Computed values

At the DFT (PBE) level, GaIn3O6 (R32) shows a formation energy per atom of -1.55 eV per atom.